DFT results

At the r²SCAN level, a LaVOSe₂(010) slab [#12] (thickness t = 3.9 Å) shows an electronic density of states near the Fermi level (within about 0.2 eV) of 0.138 states/eV per atom, a spin polarization near the Fermi level of 100 % and a largest local magnetic moment (spin contribution) of 1.940 Bohr magnetons.

At the r²SCAN level, a (0001) film of HfPd3 (about 12 Å thick, with Ag for the outermost Pd) shows an electronic density of states near the Fermi level (within about 0.2 eV) of 0.360 states/eV per atom.

According to HSE12s, a TaNi₄Al₅(110) slab [#123] (thickness t = 8.0 Å) (remark: doubtful) has an electronic density of states near the Fermi level (within about 0.2 eV) of 0.424 states/eV per atom.

At the r2SCAN+SOC level, a Ba₂Zn(110) slab [#139] (thickness t = 14.3 Å) shows an electronic density of states near the Fermi level (within about 0.2 eV) of 1.047 states/eV per atom.

At the r²SCAN level, a FeRhPd(100) slab [#129] (thickness t = 4.0 Å) shows an electronic density of states near the Fermi level (within about 0.2 eV) of 0.904 states/eV per atom, a spin polarization near the Fermi level of -40.93 % and a largest local magnetic moment (spin contribution) of 3.390 Bohr magnetons.

According to r²SCAN, Ti4Mo3 [C2/m] has an electronic density of states near the Fermi level (within about 0.2 eV) of 1.224 states/eV per atom.

At the r²SCAN level, a Ti₃MoC₄(010) slab [#12] (thickness t = 6.1 Å) shows an electronic density of states near the Fermi level (within about 0.2 eV) of 0.458 states/eV per atom.

According to r²SCAN, the (110) surface of ZrPtZnIn [F-43m] (6.9 Å film) has an electronic density of states near the Fermi level (within about 0.2 eV) of 0.602 states/eV per atom.

At the LDA level, the (100) surface of PtAu3In2 [C2/m] (12.7 Å film) shows an electronic density of states near the Fermi level (within about 0.2 eV) of 0.281 states/eV per atom.

According to r²SCAN, a Ru₄Rh₃(0001) slab [#176] (thickness t = 4.3 Å) has an electronic density of states near the Fermi level (within about 0.2 eV) of 1.341 states/eV per atom.

At the optB88-vdW level, an Y₂IrSi₂(100) slab [#127] (thickness t = 6.4 Å) shows an electronic density of states near the Fermi level (within about 0.2 eV) of 0.841 states/eV per atom.

According to HSE06, a SrCaPtAu(110) slab [#216] (thickness t = 5.1 Å) (remark: doubtful) has an electronic density of states near the Fermi level (within about 0.2 eV) of 0.331 states/eV per atom.